formula, case, functional, remark, change in electron Schottky barrier height on polarization reversal (P away from minus toward the electrode) [eV]
wurtzite-type AlN(0001) capacitor with Hf-terminated HfN(111) electrodes at zero bias, "film: 8 cation layers, single domain, electrodes: cubic (B1) HfN strained to film, interfaces: abrupt", PBEsol on r2SCAN+rVV10 geometries, the same calculation in r2SCAN+rVV10 missed its lab check; includes any change in the interface's bonding, -1.53
ferroelectric Pca2_1 Hf0.5Zr0.5O2(001) film sandwiched between W(110) electrodes under short-circuit conditions, "8 cation planes thick, ordered alloy, bcc W strained to fit the film, abrupt single-domain model, polarization counted from cubic fluorite, with 1/6 O added for each outermost cation at its top interface, at the bottom electrode", LDA on r2SCAN+rVV10 geometries, the same calculation in r2SCAN+rVV10 missed its lab check; includes any change in the interface's bonding, -0.24